DFT results

We ran r²SCAN on Ta4Al5O9 (P-3) (nonmagnetic calculation) and found that its V/N is 10.6 Å^3/atom.
We ran r²SCAN on ZnNaAs (Pnma) and found that its V/N is 19.2 Å^3/atom.
We ran r2SCAN+U on Li3Fe2O5 (C2/c) and found that its D_calc is 4.15 g/cm³ and its energy relative to competing phases is 30 meV/atom.
When Ga2ZnNiCo2 (P-3m1) is calculated with r²SCAN, the incompressibility is 167 GPa.